Calculated properties

formula; case; method; remark; shortest H-N bond length between adsorbate and surface [Å]
atomic H adsorbed on α-cristobalite SiO2(101) with 4.9 NH2 per nm²; adsorbate surface density 0.61 × 10¹⁸ m⁻²; r2SCAN+rVV10; the surface is metastable, as it has a lower form; 1.03
atomic H adsorbed on aminated monoclinic HfO2(001), with 3.8 bridging NH2 and 3.8 bridging OH per nm²; adsorbate surface density 0.95 × 10¹⁸ m⁻²; r2SCAN+rVV10; "a self-trapped state could be lower; the gap nearly closes, so it's sensitive to the cell and method; the surface is metastable, as it has a lower form; a bond of the surface opens"; 1.03
atomic H adsorbed on TiN(111), with a full layer of NH in the places of the next N; coverage 1.08 per nm²; RPBE; an idealized termination; 1.02